When CH3CH(CH3)OH adsorbed on Ru(0001) with an Cl precoverage of 5.9 nm⁻² (1.02 nm² surface supercell) is calculated with rev-vdW-DF2, the shortest bond from adsorbate O to surface Ru is 2.19 Å, the C-C bond length within the adsorbate is 1.52 Å and the C-O bond length within the adsorbate is 1.47 Å. We ran optB88-vdW//rev-vdW-DF2 on CH on the Al/Ni-terminated (110) surface of NiAl at an initial Al(CH3) coverage of 5.3 nm⁻² (0.94 nm² surface supercell) (remark: the same calculation in rev-vdW-DF2 missed its lab check on clean surfaces) and found that its formation energy (against CH4(g) and H2(g)) is 1.49 eV and its change in adsorption energy from the clean surface (positive if weaker) is 0.05 eV. When an isolated Pt adatom on monolayer WS2 under 1.5% biaxial tensile strain is calculated with r²SCAN+rVV10, the distance to the nearest S atom (at its lowest site) is 2.30 Å, the height above the clean surface's outermost atom (at its lowest site) is 1.20 Å, the Bader charge (at its lowest site) is 0.05 e and the magnitude of its Hirshfeld spin moment (at its lowest site) is 0.00 μB. We ran r²SCAN on an As dangling bond (backed by one As, one Ga and one In) with added Br near the interface of Al2O3 on As-terminated In0.5Ga0.5As(001) (at a depth of 0.9 Å in In0.5Ga0.5As, measured from interface 1 between its upper As-terminated (001) face and Al2O3) (remark: one site in one model; the site was built around H, so may be tight; a lower structure may be missing; the passivant also bonds to other atoms; not checked against measurements) and found that its binding energy (positive if bound) relative to a free Br atom (Fermi level at the VBM of In0.5Ga0.5As) is 2.09 eV, its binding energy (positive if bound) relative to a free Br atom (Fermi level at mid-gap of In0.5Ga0.5As) is 2.00 eV and its binding energy (positive if bound) relative to a free Br atom (Fermi level at the CBM of In0.5Ga0.5As) is 1.90 eV. When brittle cleavage parallel to the (100) crystallographic plane of TaP in I41md, #109 (NbAs-type structure, a cut that shares one atomic plane's atoms between the two sides, with P outermost on one side and Ta and P on the other) is calculated with r²SCAN (remark: r2SCAN probably overstates the clean faces' magnetism), the traction (at a rigid opening of 0.15 Å) is 20.5 GPa, the traction (at a rigid opening of 0.3 Å) is 33.3 GPa, the traction (at a rigid opening of 0.45 Å) is 40.1 GPa, the traction (at a rigid opening of 0.6 Å) is 42.5 GPa, the traction (at a rigid opening of 0.8 Å) is 41.1 GPa and the traction (at a rigid opening of 1.05 Å) is 35.4 GPa. When an O atom (bonded to 4 Zn; 3.08 Å from the defect) at an O vacancy (charge 0; the missing O was bonded to 1 In and 3 Zn; nearest metals Zn at 1.7 Å, In at 1.8 Å, Zn at 2.1 Å, Zn at 2.2 Å and Zn at 3.2 Å) in a-InZnO (In:Zn = 1:5) is calculated with r²SCAN (remark: not checked against measurements; a learned potential made the glass; includes a lasting rearrangement of the glass; with the core hole its sign may differ), the initial-state O 1s binding-energy shift (relative to its element's mean in the defect-free film) is 0.81 eV and the initial-state O 1s binding-energy shift (relative to the same atom without the defect) is 0.23 eV. When perovskite BaTiO3 with 1 Na for Ba and 1 F for O in 8 formula units (lowest arrangement found, stress-free, space group P1, pseudocubic axes a ≤ b ≤ c, single domain at 0 K and fixed strain) is calculated with r²SCAN+rVV10 with PBEsol's Born charges and ε∞ (remark: this method missed its lab check; a very soft mode makes the permittivity uncertain along one axis; functionals disagree over twofold along one direction; functionals give different space groups; the cell is polar, so this may be a frozen ferroelectric's response; its force constants are noisier than usual), the lowest principal static permittivity is 26.4, the middle principal static permittivity is 44.1 and the highest principal static permittivity is 428. When the reaction O-H* + O-Zr(NEtMe)3* → (O)2Zr(NEtMe)2* + HNEtMe (later ligand exchange; following O-H* + Zr(NEtMe)4 → O-Zr(NEtMe)3* + HNEtMe; the grafted Zr is bonded to one O and one OH of the surface) on hydroxyl-covered (0001) face of hexagonal La2O3 with an areal density of 10.0 OH nm⁻² (surface cell area 1.20 nm²) is calculated with ωB97M-V//r²SCAN+rVV10 (remark: r2SCAN+rVV10 missed its lab check on barriers), the activation barrier is 0.28 eV, the reverse barrier (from the adsorbed products) is 0.87 eV and the overall barrier (largest rise from any state to a later one, desorption included) is 0.95 eV.